Simulation summary

Sc8AlGaN10 in R-3m by DFT-LDA (remark: doubtful: it includes the strain energy of another functional's geometry) => formation energy -2.06 eV per atom
Ru2Ge3 in P-4c2, tetragonal by MACE-MPA-0 (machine-learned potential) => formation energy -0.34 eV per atom
Zr2InB in P63/mmc by GGA-PBEsol => formation energy -0.46 eV per atom
Re2V2S7Se in Pm by optB88-vdW (remark: doubtful: it includes the strain energy of another functional's geometry) => formation energy -0.76 eV per atom
zinc oxide in P6_3/mmc, hexagonal by MACE-MPA-0+D3(BJ) (machine-learned potential) => formation energy -1.29 eV per atom; vs experiment: ZnO (hexagonal, P63mc): formation enthalpy = -350.5 kJ/mol (298 K)
SbAlPAs in P3m1, trigonal by PET-OMAD-S (machine-learned potential) => formation energy -0.05 eV per atom
Ge6Si5C in P3m1, trigonal by GGA-PBE (remark: doubtful: it includes the strain energy of another functional's geometry) => formation energy 0.27 eV per atom
Sr2TiPbO6 in Fm-3m by SevenNet-0 (machine-learned potential) => formation energy -2.40 eV per atom
In3AlP2As2 in Pm, monoclinic by PBE+D3 (remark: doubtful: it includes the strain energy of another functional's geometry) => formation energy -0.30 eV per atom
TiSeTe, two-dimensional structure by GGA-PBE => formation energy -0.92 eV per atom
InAl5P6 in Pmm2 by r²SCAN => formation energy -0.68 eV per atom
Ga5AlP6 in P3m1, trigonal by GGA-PBE => formation energy -0.44 eV per atom